DFT results

| Crystal | Space group | Case | experiment | Theory | Result |
|---|---|---|---|---|---|
| Ga3AlSe2S2 | P3m1 | +1.2% uniaxial strain along [1-100] | - | HSE06+D3 | calculated smallest direct gap 2.462 eV; hole mass (harmonic mean over directions) 0.527 m_e; energy relative to the unstrained cell 1.018 meV/atom; uniaxial stress, positive in tension 1.162 GPa |
| Ga4SnS7 | Pc, no. 7 | +2% (001) biaxial strain | unstrained Ga4SnS7 (monoclinic, Pc): band gap = 3.1 eV | r2SCAN | calculated smallest direct gap 2.621 eV |
| Ruddlesden-Popper strontium orthotitanate | I4/mmm, no. 139 | +1% (001) biaxial strain | - | r²SCANh | calculated smallest direct gap 3.360 eV |
| CdMgSSe | R3m, no. 160 | uniaxially strained by +1.5% along [0001], zero transverse strain | - | r²SCAN+D4 | calculated smallest direct gap 1.688 eV |